Computed values

Calculations on C-doped InN (P63mc, 1.39% of In sites substituted, 4.5×10²⁰ cm⁻³) (periodic array of neutral dopants, at the undoped r2SCAN lattice, site symmetry m, no spin-orbit coupling) with r2SCAN (remark: not checked against measurements) yield a doped-to-undoped band velocity ratio at the Fermi surface, corrected for supercell band folding of 0.97, a spectral weight of the band crossing EF after unfolding of 92 %, a C-projected weight of the band at EF of 0.4 % and a contribution of the replaced host atom to the band at the Fermi surface before doping of 0.6 %.
With TASK on r²SCAN geometries, we obtain for AlAs:Cd (F-43m, N_Cd = 6.8×10²⁰ cm⁻³, 3.12% of Al sites) (periodic array of neutral dopants, at the undoped r2SCAN lattice, no spin-orbit coupling) (remark: not checked against measurements; the mass is rough, as the band is strongly mixed) a doped-to-undoped band velocity ratio at the Fermi surface, corrected for supercell band folding of 0.95.
Calculations on InSb:Zn (F-43m, N_Zn = 2.3×10²⁰ cm⁻³, 1.56% of In sites) (periodic array of neutral dopants, at the undoped r2SCAN+rVV10 lattice, no spin-orbit coupling) with TASK on r²SCAN geometries (remark: not checked against measurements) yield a doped-to-undoped band velocity ratio at the Fermi surface, corrected for supercell band folding of 0.99, a spectral weight of the band crossing EF after unfolding of 99 %, a Zn-projected weight of the band at EF of 0.6 % and a contribution of the replaced host atom to the band at the Fermi surface before doping of 0.3 %.
With LAK on r²SCAN geometries, we obtain for P-4m2 InAlP2 with 3.4×10²⁰ Si atoms/cm³ occupying 3.12% of the In positions (ordered alloy, periodic array of neutral dopants, at the undoped r2SCAN lattice, no spin-orbit coupling) (remark: not checked against measurements) a doped-to-undoped band velocity ratio at the Fermi surface, corrected for supercell band folding of 0.96, a spectral weight of the band crossing EF after unfolding of 75 %, a Si-projected weight of the band at EF of 8.1 % and a contribution of the replaced host atom to the band at the Fermi surface before doping of 1.3 %.
Calculations on AlP:Mg (F-43m, N_Mg = 7.6×10²⁰ cm⁻³, 3.12% of Al sites) (periodic array of neutral dopants, at the undoped r2SCAN lattice, no spin-orbit coupling) with r2SCAN (remark: not checked against measurements) yield a doped-to-undoped band velocity ratio at the Fermi surface, corrected for supercell band folding of 0.93, a spectral weight of the band crossing EF after unfolding of 79 %, a Mg-projected weight of the band at EF of 1.3 % and a contribution of the replaced host atom to the band at the Fermi surface before doping of 0.5 %.
With HSE06 on r²SCAN geometries, we obtain for Ti-doped Zn2SnO4 (P4122), 12.5% Ti_Zn, 3.1×10²¹ cm⁻³ (periodic array of neutral dopants, site beside 6 O, at the undoped r2SCAN lattice, no spin-orbit coupling) (remark: not checked against measurements) a doped-to-undoped band velocity ratio at the Fermi surface, corrected for supercell band folding of 0.95, a spectral weight of the band crossing EF after unfolding of 94 %, a Ti-projected weight of the band at EF of 2.2 % and a contribution of the replaced host atom to the band at the Fermi surface before doping of 1.8 %.
With LAK on r²SCAN geometries, we obtain for Si3Ge (P-4m2) with As on 0.521% of the Si sites (1.9×10²⁰ cm⁻³) (ordered alloy, periodic array of neutral dopants, site beside 2 Si and 2 Ge, at the undoped r2SCAN lattice, site symmetry mm2, no spin-orbit coupling) (remark: not checked against measurements; another form is close in energy, and other methods may prefer it) a doped-to-undoped band velocity ratio at the Fermi surface, corrected for supercell band folding of 0.97, a spectral weight of the band crossing EF after unfolding of 95 %, an As-projected weight of the band at EF of 1.8 % and a contribution of the replaced host atom to the band at the Fermi surface before doping of 0.4 %.
With HSE06 on r²SCAN geometries, we obtain for F-doped Zn2SnO4 (P4122), 6.25% F_O, 3.1×10²¹ cm⁻³ (periodic array of neutral dopants, site beside 3 Zn and 1 Sn, at the undoped r2SCAN lattice, site symmetry 1, no spin-orbit coupling) (remark: not checked against measurements; another form is close in energy, and other methods may prefer it) a doped-to-undoped band velocity ratio at the Fermi surface, corrected for supercell band folding of 1, a spectral weight of the band crossing EF after unfolding of 93 %, a F-projected weight of the band at EF of 3.4 % and a contribution of the replaced host atom to the band at the Fermi surface before doping of 3.4 %.
Calculations on InAs:Al (F-43m, N_Al = 5.6×10²⁰ cm⁻³, 3.12% of In sites) (periodic array of neutral dopants, at the undoped r2SCAN+rVV10 lattice, no spin-orbit coupling) with HSE06 on r²SCAN geometries (remark: not checked against measurements) yield a conduction band velocity renormalization v/v_undoped at the nominal Fermi level for one electron per dopant (corrected for Brillouin-zone folding) of 0.99, an unfolded conduction band (CB) weight at the Fermi level for an electron density equal to the dopant density of 99 %, an Al character of the conduction band at the Fermi level corresponding to one electron per dopant of 1.0 % and a site-projected conduction-band weight (replaced atom, before doping, at the level reached with one electron per dopant) of 1.9 %.
With TASK on r²SCAN geometries, we obtain for P-4m2 GaAlAs2 with 6.8×10²⁰ C atoms/cm³ occupying 6.25% of the Al positions (ordered alloy, periodic array of neutral dopants, at the undoped r2SCAN lattice, no spin-orbit coupling) (remark: not checked against measurements) a conduction band velocity renormalization v/v_undoped at the nominal Fermi level for one electron per dopant (corrected for Brillouin-zone folding) of 0.90, an unfolded conduction band (CB) weight at the Fermi level for an electron density equal to the dopant density of 78 %, a C character of the conduction band at the Fermi level corresponding to one electron per dopant of 5.8 % and a site-projected conduction-band weight (replaced atom, before doping, at the level reached with one electron per dopant) of 0.7 %.
Calculations on S_N-doped cubic BN (F-43m) at 3.12% N-site occupancy (2.7×10^21 cm^-3) (periodic array of neutral dopants, at the undoped r2SCAN lattice, no spin-orbit coupling) with LAK on r²SCAN geometries (remark: not checked against measurements) yield a doped-to-undoped band velocity ratio at the Fermi surface, corrected for supercell band folding of 0.95, a spectral weight of the band crossing EF after unfolding of 93 %, a S-projected weight of the band at EF of 9.2 % and a contribution of the replaced host atom to the band at the Fermi surface before doping of 1.2 %.
Calculations on phosphorus-doped 2H-MoSe2 (P63/mmc) at a doping level of 6.7×10²⁰ atoms/cm³ (2.08% Se-site substitution) (bulk layered crystal, periodic array of neutral dopants, at the undoped r2SCAN+rVV10 lattice, no spin-orbit coupling) with HSE06 on r²SCAN+rVV10 geometries (remark: not checked against measurements) yield a doped-to-undoped band velocity ratio at the Fermi surface, corrected for supercell band folding of 1, a spectral weight of the band crossing EF after unfolding of 71 %, a P-projected weight of the band at EF of 6.7 % and a contribution of the replaced host atom to the band at the Fermi surface before doping of 0.5 %.